Q: What does r²SCAN give for TlMnCrS3 in P21/m, No. 11?
A: The ΔE to next VB (same spin) is 0.02 eV.

Q: What does r²SCAN give for TiMnCo2Ir2In2 in P-4m2?
A: The density of electronic states at εF is 0.33 per eV per atom.

Q: What does r2SCAN+rVV10 give for Na2Pb3ThS6 in C2/m, No. 12?
A: The calculated SOC-corrected minimum direct gap is 1.97 eV.

Task: estimate the r2SCAN+rVV10 result for Cs3Pb2I4Cl3 in Imm2, No. 44.
Answer: Cs 5p orbital occupancy per atom 6.0, occupied Cs 5p band center relative to the valence band maximum -7.89 eV, Pb 6s orbital occupancy per atom 2.0, occupied Pb 6s band center relative to the valence band maximum -6.91 eV, Pb 6p orbital occupancy per atom 1.5 and I 5p orbital occupancy per atom 5.5

Q: What does r2SCAN+U shifted to the HSE06 gap give for BaInVF6 in P3m1, No. 156?
A: The no(589 nm) is 1.76 and the index of refraction along c at a wavelength of 589 nm is 1.72.

Task: estimate the r2SCAN+U result for CuTeF6 in P-1, No. 2.
Answer: Cu 3d orbital occupancy per atom 9.1, occupied Cu 3d band center relative to the valence band maximum -3.95 eV, Te 5s orbital occupancy per atom 1.8, occupied Te 5s band center relative to the valence band maximum -8.36 eV, Te 5p orbital occupancy per atom 1.3 and occupied Te 5p band center relative to the valence band maximum -6.54 eV

Task: estimate the r²SCAN result for LaAgAl in P-62m, No. 189.
Answer: Im ε_inter at ħω = 0.5 eV 57, Im ε_inter at ħω = 0.75 eV 43, Im ε_inter at ħω = 1 eV 43, Im ε_inter at ħω = 1.25 eV 33, Im ε_inter at ħω = 1.5 eV 28 and Im ε_inter at ħω = 2 eV 22

Task: estimate the r²SCAN result for La2RuIr3Si4 in P-4m2, No. 115.
Answer: colour parameter L* 75, CIELAB a* 0.00, CIELAB yellow-blue coordinate b* 2 and chroma in the CIE L*a*b* colour space 2

Task: estimate the r2SCAN+U result for BaV(BO3)2 in R-3, No. 148.
Answer: effective hole mass parallel to the ab plane 2.4 m0

Task: estimate the r²SCAN result for Hf4Ti2C3S3 in C2/c, No. 15.
Answer: average volume of hafnium atoms by Bader partitioning 12.0 Å3, average volume of titanium atoms by Bader partitioning 9.3 Å3, average volume of carbon atoms by Bader partitioning 14.2 Å3 and average volume of sulfur atoms by Bader partitioning 20.2 Å3

Q: What does r²SCAN give for Ca5Ir2Bi in I4/mcm, No. 140?
A: The closest Ir–Ir contact distance is 2.57 Å, the distance between the nearest calcium and iridium atoms is 2.95 Å and the distance between the nearest calcium and bismuth atoms is 3.38 Å.

Q: What does r2SCAN+rVV10 give for C34H31NO2 in P1, No. 1?
A: The distance between the nearest hydrogen and oxygen atoms is 0.97 Å, the distance between the nearest carbon and hydrogen atoms is 1.08 Å, the distance between the nearest carbon and nitrogen atoms is 1.34 Å, the closest C–C contact distance is 1.39 Å and the distance between the nearest carbon and oxygen atoms is 1.43 Å.

Task: estimate the r²SCAN result for SrIrPtGa2 in P4/nmm, No. 129 (remark: metallic, and in good metals electrons carry most of the heat).
Answer: Pugh's ratio B/G 2.98, longitudinal wave speed cL 3.94 km s⁻¹, transverse wave speed cT 1.90 km s⁻¹, average acoustic velocity 2.13 km s⁻¹, Debye characteristic temperature 236 K and minimum lattice thermal conductivity 0.60 W m⁻¹ K⁻¹

Q: What does r2SCAN+rVV10 give for ZnC8O4F4·4H2O in P-1, No. 2?
A: The elastic stiffness C44 is 18.9 GPa, the elastic stiffness C55 is 30.0 GPa, the elastic stiffness C66 is 15.7 GPa, the elastic stiffness C14 is -4.8 GPa, the elastic stiffness C15 is -17.9 GPa and the elastic stiffness C16 is 7.8 GPa.

Task: estimate the r²SCAN result for Co2NiRh in Pmma, No. 51.
Answer: density of electronic states at εF 0.94 per eV per atom

Task: estimate the r²SCAN result for YbPtP in P-6m2, No. 187.
Answer: distance between the nearest platinum and phosphorus atoms 2.35 Å and distance between the nearest ytterbium and platinum atoms 3.08 Å

Q: What does r2SCAN+rVV10 give for KLiAg2Cl4 in I222, No. 23?
A: The CBM effective mass is 0.47 m0.

Task: estimate the HSE06 result for CaLaCu2O5 in P4/mmm, No. 123.
Answer: calculated minimum direct band gap 1.32 eV

Task: estimate the r²SCAN result for Rh3AuAl4 in P4/mmm, No. 123.
Answer: ε′(633 nm) -7.0 and dielectric loss factor ε″ at 633 nm wavelength 13

Q: What does r²SCAN give for La2NiPt6B in R-3m, No. 166 (remark: metallic, and in good metals electrons carry most of the heat)?
A: The Pugh's ratio B/G is 3.13, the longitudinal wave speed cL is 4.00 km s⁻¹, the transverse wave speed cT is 1.89 km s⁻¹, the average acoustic velocity is 2.13 km s⁻¹, the Debye characteristic temperature is 241 K and the minimum lattice thermal conductivity is 0.63 W m⁻¹ K⁻¹.

Q: What does HSE06 give for Ca2Al2Hf2O9 in Pbcn, No. 60?
A: The calculated band gap Eg is 6.84 eV.

Task: estimate the r2SCAN+U result for BaTi8O16 in C2/c, No. 15.
Answer: Pugh's ratio B/G 3.12, longitudinal wave speed cL 6.76 km s⁻¹, transverse wave speed cT 3.20 km s⁻¹, average acoustic velocity 3.60 km s⁻¹, Debye characteristic temperature 465 K and minimum lattice thermal conductivity 1.4 W m⁻¹ K⁻¹

Q: What does r2SCAN+rVV10 give for Ag2Br3Cl in Pm?
A: The volume per atom is 26.4 Å^3/atom.

Q: What does r2SCAN+rVV10 give for Sr4PSe2Cl in I4/mmm, No. 139?
A: The calculated band gap Eg is 1.55 eV.